First-principles data

GaEt3 adsorbed on a free monolayer of WSe2, coverage 0.66 per nm², intact
functional: r2SCAN+rVV10
E_def,surf: 0.00 eV
energy cost of distorting the adsorbate from its free geometry to its adsorbed geometry: 0.02 eV
adsorbate-surface interaction energy relative to the deformed fragments: -0.74 eV
E_ads,nl (nonlocal dispersion part of the adsorption energy): -0.51 eV